DFT results

1. gas-phase dissociation SiH2(SiMe3) → SiH2 + SiMe3: r2SCAN-D4//ωB97X-D3(BJ) (remark: not checked against measurements) BDE(0 K) 2.76 eV
2. P42/nmc-phase HfO₂ whose cation sites are 3.12% Ca and whose O sites are 1.56% vacant, the vacancies compensating the dopant, -1% biaxial strain relative to the polar phase's (111) plane, lowest-energy orientation for this phase, one Hf₃₁CaO₆₃ SQS cell: LDA (remark: the same calculation in r2SCAN+rVV10 missed its lab check; the tetragonal cell is distorted, and is tetragonal only on average) energy relative to the polar orthorhombic Pca2_1 film 36.4 meV per formula unit
3. Rh (Fm-3m), Zr on Rh's site next to a vacancy of Rh, in the lowest form on its migration path: RPBE (remark: the same calculation in PBEsol missed its lab check) lowest principal elastic dipole moment (positive sign: defect expands the lattice) -1.0 eV, median of the three elastic dipole tensor eigenvalues (positive when the crystal tends to expand) 2.8 eV, highest principal component of the elastic dipole tensor, P_max (positive for expansion of the host) 4.0 eV
4. dissociative electron attachment to gas-phase WH producing W⁻ and H: ωB97M-V//ωB97X-D3(BJ) (remark: not checked against measurements) 0 K thermochemical threshold energy 1.81 eV
5. gaseous MoMeCl3, name: trichloro(methyl)molybdenum: r2SCAN-D4//ωB97X-D3(BJ) (remark: the singlet is spin-contaminated, so the true gap is probably about twice this) relative electronic energy of the singlet (triplet = 0) 0.43 eV
6. Si₃N₄ layer on the (001) surface of silicon, Si atom (bonded to 1 H at 1.50 Å and 3 Si at 2.36 to 2.40 Å; bonded to the added H; 2.4 Å into the Si from the interface) at a Si vacancy with added 2 H (charge +1; spin moment 1 μB; 3.8 Å into the Si from the interface) in a stack: HSE06 ΔSCF (remark: atoms' shifts narrowly missed their lab check; one small model of the interface; the mean of any spin-split line; the frozen core made Si's shifts 12% too large in test molecules) Si 2p binding energy minus its mean over interior atoms of the silicon without the defect 0.32 eV
7. Co/Si-terminated CoSi(100) with adsorbed CH₃CHCH₂: detailed balance with unit sticking on r2SCAN+rVV10//rev-vdW-DF2 (remark: the same calculation in rev-vdW-DF2 missed its lab check on binding energies; the slab's lower magnetic state isn't used) base-10 logarithm of the desorption rate constant in s⁻¹ at 200 °C 2.4, base-10 logarithm of the desorption rate constant in s⁻¹ at 300 °C 5.0, base-10 logarithm of the desorption rate constant in s⁻¹ at 400 °C 6.7
8. gaseous thiophene: ωB97M-V//ωB97X-D3(BJ) C 2p contribution to the orbital from which the electron is removed in vertical ionisation 98 %, r_rms of the orbital vacated on vertical ionisation 1.7 Å
9. gaseous ZrCl3(NSi2H6), name: trichloro(disilylamido)zirconium: ωB97M-V without VV10//ωB97X-D3(BJ) magnitude of the dipole moment 2.63 D
10. N substituting for one Ti atom at a depth of 0.4 Å in Si/Ti-terminated TiSi(210), axes b < c < a, N relaxes off the site: rev-vdW-DF2 (remark: this method missed its lab check on pure metals) reaction energy of N-for-Ti substitution by NH₃ gas, with 3/2 H₂(g) and solid Ti as by-products 2.57 eV, segregation energy relative to the equivalent site 5.1 Å below the surface (negative if this site is favored) -1.13 eV
11. attack of an F⁻ ion on GeH(GeH₃)₂–H (a cluster mimicking germanium) with Ge–H bond cleavage under aqueous conditions, with 6 extra water molecules treated explicitly, 1 mol L⁻¹ etchant, direct pathway involving no adduct: ωB97M-V/SMD//B3LYP-D4 (remark: this method missed its lab check) electronic energy of the reactant complex relative to the isolated reactants -30.1 kJ mol⁻¹, electronic energy of the transition state relative to the separated reactants (Ge-F forms, Ge-H breaks and H transfer) 110.9 kJ/mol, electronic energy of the exit-channel complex relative to the separated-reactant asymptote 17.7 kJ mol⁻¹
12. low-density amorphous InGaZnO₄ (5.24 g/cm³), O atom (bonded to 1 In and 2 Ga; 3.15 Å from the defect) at interstitial H (charge -1; as a hydroxyl; nearest metals Ga at 2.4 Å, Zn at 2.5 Å, Zn at 2.5 Å, In at 2.6 Å and In at 3.1 Å): r2SCAN (remark: not checked against measurements; a learned potential made the glass; metals trap two of the electrons, and in HSE06 such forms are almost never as stable as charge +1; includes a lasting rearrangement of the glass; without the cell's charged background, about 0.2 eV higher per unit of positive charge; with the core hole its sign may differ) initial-state oxygen 1s core-electron binding energy minus its mean value in the film without defects -0.01 eV, O 1s binding energy shift in the initial-state approximation, relative to the same atom without the defect -0.26 eV
13. bcc Mo Σ11 (113)[1-10] symmetric tilt grain boundary containing Si, solute concentration at the boundary of 1 atom/0.99 nm²: r2SCAN (remark: not checked against measurements) ΔE_seg,FS from substitutional bulk Mo, minimum-energy site on either fracture surface, negative if bound -1.67 eV
14. gaseous AsClBr⁻, singlet, anion of: bromochloroarsenic: ωB97X-D3(BJ) (remark: a ground state's spin is unsure) As–Cl separation 2.264 Å, As–Br separation 2.415 Å, θ_Br-As-Cl 98 deg
15. amorphous 3:1:2 indium-gallium-zinc oxide, Zn atom (bonded to 4 O; 3.40 Å from the defect) at an O vacancy (charge 0; the missing O was bonded to 1 In and 3 Zn; nearest metals In at 1.7 Å, Zn at 2.0 Å, Zn at 2.3 Å, Zn at 2.5 Å and Zn at 3.4 Å): LAK on r2SCAN geometries (remark: such values missed their lab check; a learned potential made the glass; it may ionize in a larger cell) ⁶⁷Zn quadrupole coupling C_Q (eQV_zz/h) 26.9 MHz
16. cleavage of the ZrF₄–CO bond in gas-phase ZrF₄(CO): PBE0-D3(BJ)//ωB97X-D3(BJ) (remark: not checked against measurements) BDE(0 K) 0.27 eV